Crystal	Case	Theory	Remark	Result
elementary step (CH3)3CNH2* → CH3C(CH2)(CH3)NH2* + H* on NH-covered Ru(0001) with 7.9 preadsorbed NH per nm²	slab cell with a surface area of 1.02 nm²	RPBE//rev-vdW-DF2	the layer rearranges into a higher form than its reference, and a lower one may exist; the reactant is unbound in this method, so this means little	activation barrier from the adsorbed reactant 1.19 eV
surface reaction Mo(N(CH3)2)4(ads) → Mo(CH3NCH2)(N(CH3)2)3(ads) + H(ads) on Mo(110) at a preadsorbed Al coverage of 14.3 nm⁻²	slab cell with a surface area of 1.75 nm²	RPBE//rev-vdW-DF2	the barrier may be too high, as the path starts above the reactants' lowest state	activation barrier from the adsorbed reactant 1.31 eV; energy of the transition state relative to the gas-phase reactant 1.12 eV
cyclo[C(CH2O)CHCHCHCH]* → cyclo[C(CH2)CHCHCHCH]* + O* on Ir(100)	-	rev-vdW-DF2	this method missed its lab check; the barrier may be too low, as DFT didn't follow the whole path	activation barrier from the adsorbed reactant 0.87 eV
the reaction SiHF2* → SiHF* + F* on Rh(100)	-	optB88-vdW//rev-vdW-DF2	the same calculation in rev-vdW-DF2 missed its lab check; only an estimate, as no saddle converged; a reactant or product has no intact minimum; further bonds break past the saddle	activation barrier from the adsorbed reactant 0.24 eV